Calculated properties

r2SCAN-L run on ordered Si0.5Ge0.25Sn0.25 in I2_12_12_1, No. 24, Si_Sn⁰, 32-atom cell finished: calculated widest gap in the density of states around E_F = 0.501 eV, calculated energy separation between the highest filled and lowest empty states = 0.501 eV
DFT-HSE06 run on Sc2CdSe4 in I4_1/amd, No. 141, Mn_Sc, 1 in 8 finished: calculated widest gap in the density of states around E_F = 0.629 eV, calculated energy separation between the highest filled and lowest empty states = 0.131 eV, net spin magnetic moment per cell = 4 Bohr magnetons, maximum local spin moment = 4.276 Bohr magnetons
DFT (LDA) run on K2H6SnO6 in R-3, No. 148 finished: calculated widest gap in the density of states around E_F = 3.795 eV, calculated energy separation between the highest filled and lowest empty states = 3.795 eV
v2-sregTM run on Ga3AlSiO8 in Cm, No. 8 finished: calculated widest gap in the density of states around E_F = 3.338 eV, calculated energy separation between the highest filled and lowest empty states = 3.338 eV